Simulation summary

[HSE06 on r²SCAN geometries] amorphous InGaZnO4 (a-InGaZnO4), Ga atom (bonded to 4 O at 1.79 to 1.94 Å), no defects, quench #5 (remark: such values missed their lab check; a learned potential made the glass): C_Q(⁷¹Ga) = 26.1 MHz